Compound; Space group; Case; Theory; Remark; Result
Ca2RhCuGa(010); Imm2, No. 44; Ca-terminated, with RhCuGa beneath; r2SCAN; -; tensile surface stress τ averaged over in-plane directions 1.4 N/m
AgSnO(PO4); C2/c, No. 15; (130)-oriented surface, terminated by 2 O, with 2 O and O beneath; r2SCAN; -; surface energy σ 1.05 J/m2
KAuSe; Cmcm, No. 63; V_{Au}, in the growth that favours it most; r2SCAN+rVV10 with HSE06 band edges; -; defect formation energy at mid-gap 0.00 eV
BiInTeS2; P21/m, No. 11; Mg_{In}; r2SCAN+rVV10 with HSE06 band edges; -; "number of unpaired electrons per defect of charge +1 0.00; number of unpaired electrons per defect of charge 0 1; number of unpaired electrons per defect of charge -1 0.00"
zinc blende GaAs; F-43m, No. 216; Mg_{Ga}–V_{Ga} pair; r2SCAN; "Mg_Ga–v_Ga(0) can rearrange into a lower defect; the host may rearrange around Mg_Ga–v_Ga(0); Mg_Ga–v_Ga can rearrange into a lower defect"; metastable acceptor ionization energy (0/-1) 0.21 eV
bixbyite In2O3; -; Sn_{In}–V_{O} pair; HSE06; -; "metastable (+3/+2) charge transition level above the VBM 2.19 eV; metastable (+3/+2) charge transition level below the CBM 0.41 eV; metastable (+2/+1) charge transition level above the VBM 2.05 eV; metastable (+2/+1) charge transition level below the CBM 0.56 eV"
VIrGe(100); F-43m, No. 216; VGe-terminated, with Ir beneath, from the bulk band edges; HSE06; -; valence band maximum below the vacuum level 4.86 eV
AgBSe2(102); I-42d, No. 122; Se-terminated, with Ag2B2Se2 beneath, from the bulk band edges; HSE06; -; electron affinity 3.18 eV
Er2Cu2O5(100); Pna21, No. 33; terminated by half a layer of O, with Cu, Er, half a layer of O, O, 2 O, Er, Cu, Cu, Er, 2 O, O, 2 O, Er, Cu, Cu, Er, 2 O, O, 2 O, Er, Cu, Cu, Er, 2 O and O beneath; r2SCAN; 4f levels left out; "unoccupied surface-state position below the conduction band edge 0.55 eV; tensile surface stress τ averaged over in-plane directions 0.3 N/m"
SrLuCuS3; Cmcm, No. 63; Zr_{Lu}, in the growth that favours it most; r2SCAN with HSE06 band edges; further charges may be stable; defect formation energy at mid-gap -0.08 eV
Bi6ZnO7(PO4)2; C2, No. 5; Al_{Zn}, in the growth that favours it most; r2SCAN with HSE06 band edges; -; defect formation energy at mid-gap -0.83 eV
D019 Ni3In(10-10); -; In-terminated, with Ni beneath; r2SCAN; -; surface energy σ 1.40 J/m2
monoclinic ZrO2; -; Cl_{O}–N_{O} pair; r2SCAN; Cl_O–N_O(+5) may not be converged; metastable (+5/+4) charge transition level above the VBM 0.66 eV
ordered Mg0.5Zn0.5Te0.5Se0.5; R3m, No. 160; Cr_{Mg}; r2SCAN+rVV10 with HSE06 band edges; -; PL band width W(300 K) for hole capture by the -1 state 0.25 eV
monoclinic HfO2; P21/c; F on O's site next to a vacancy of Hf; HSE06; -; total magnetic moment in charge state -3 0 Bohr magnetons
UFe4P12; Im-3; (100) surface, ending in UP4 over 4 P and, on the other side, ending in 4 P over 4 Fe; r2SCAN; -; "γ_avg 1.54 J/m2; average isotropic surface stress (positive = tensile) 0.5 N/m"